First-principles data

F/AlN(0001) at θ = 0.75 F per surface Al, surface Al atom (bonded to 3 N, and to F of the adsorbate; 1.7 Å below the adsorbate-free surface's top heavy atom) beside reacted CF2 (split into C (on Al and N) and 2 × F (on Al)), 1.00 nm⁻² coverage by PBEsol ΔSCF on r2SCAN+rVV10 geometries (remark: its lab check passed, but had no case like this; the slab has an unscreened polarization field; the slab's own field lowers the top's lines by roughly 0.55 eV against the substrate's; other products may be lower) → Al 2p3/2 chemical shift referenced to the substrate's own Al 2p3/2 line -0.08 eV